We ran our DFT code (LDA) on a dilute solid solution of antimony in copper held at 750 °C and +1 GPa (remark: positive pressure is hydrostatic tension) and found that its E_bind(sol–vac) is 0.589 eV, its solute–vacancy exchange barrier is 0.487 eV, its solute diffusion activation energy is 1.62 eV and its log10 solute diff. coeff. (cm2/s) is -9.975.
When hafnium in rhodium at 400°C is calculated with VASP (PBE), the E_bind(sol–vac) is 0.0649 eV, the solute–vacancy exchange barrier is 0.955 eV, the relaxation volume per solute atom is 5.49 Å3 and the log10 solute diff. coeff. (cm2/s) is -24.35.
We ran PBEsol on a dilute solid solution of niobium in copper held at 560 °C and −1.5 GPa (remark: positive pressure is hydrostatic tension) and found that its E_bind(sol–vac) is 0.0972 eV, its relaxation volume per solute atom is 7.94 Å3 and its jump-rate prefactor is 4.64 THz.
We ran PBEsol on a dilute solid solution of tantalum in copper held at 575 °C and −0.8 GPa (remark: positive pressure is hydrostatic tension) and found that its E_bind(sol–vac) is 0.0523 eV, its relaxation volume per solute atom is 7.84 Å3 and its jump-rate prefactor is 3.53 THz.
When Au in Al at 200 °C and +0.6 GPa is calculated with our DFT code (LDA) (remark: positive pressure is hydrostatic tension), the E_bind(sol–vac) is 0.149 eV, the solute–vacancy exchange barrier is 0.527 eV, the jump-rate prefactor is 0.752 THz and the log10 solute diff. coeff. (cm2/s) is -14.26.
When Sb in Rh at 350 °C and +0.5 GPa is calculated with VASP (PBE) (remark: positive pressure is hydrostatic tension), the E_bind(sol–vac) is 0.345 eV, the relaxation volume per solute atom is 5.92 Å3, the jump-rate prefactor is 2.38 THz and the log10 solute diff. coeff. (cm2/s) is -24.86.
We ran our DFT code (LDA) on In in Ag at 425 °C and +0.7 GPa (remark: positive pressure is hydrostatic tension) and found that its E_bind(sol–vac) is 0.119 eV, its solute–vacancy exchange barrier is 0.510 eV, its jump-rate prefactor is 2.07 THz and its log10 solute diff. coeff. (cm2/s) is -14.78.
We ran PBEsol on a dilute solid solution of thallium in copper held at 237 °C and +0.5 GPa (remark: positive pressure is hydrostatic tension) and found that its E_bind(sol–vac) is 0.404 eV and its relaxation volume per solute atom is 11.5 Å3.
We ran our DFT code (LDA) on As in Cu at 750 °C and +0.8 GPa (remark: positive pressure is hydrostatic tension) and found that its E_bind(sol–vac) is 0.459 eV, its solute–vacancy exchange barrier is 0.527 eV, its relaxation volume per solute atom is 4.77 Å3 and its log10 solute diff. coeff. (cm2/s) is -10.54.
When a dilute solid solution of thallium in silver held at 425 °C and +0.7 GPa is calculated with our DFT code (LDA) (remark: positive pressure is hydrostatic tension), the E_bind(sol–vac) is 0.197 eV, the solute–vacancy exchange barrier is 0.391 eV, the jump-rate prefactor is 1.51 THz and the log10 solute diff. coeff. (cm2/s) is -14.21.
When a dilute solid solution of cadmium in copper held at 490 °C and −0.8 GPa is calculated with our DFT code (LDA) (remark: positive pressure is hydrostatic tension), the E_bind(sol–vac) is 0.255 eV, the solute–vacancy exchange barrier is 0.495 eV, the relaxation volume per solute atom is 8.04 Å3 and the log10 solute diff. coeff. (cm2/s) is -15.29.
We ran VASP (PBE) on tin in copper at 350°C and found that its E_bind(sol–vac) is 0.393 eV, its solute–vacancy exchange barrier is 0.372 eV, its solute diffusion activation energy is 1.51 eV and its log10 solute diff. coeff. (cm2/s) is -14.25.